Simulation summary

| compound | space group | experimental value | method | lowest optical phonon frequency at Γ (imaginary shown as negative) [cm-1] | average high-frequency dielectric constant | direction-averaged n(0) |
|---|---|---|---|---|---|---|
| As2S5 | Fdd2, orthorhombic | As2S5 (amorphous): refractive index 2.2 (at 633 nm) | DFT-PBEsol | 42.55 | 6.274 | 2.505 |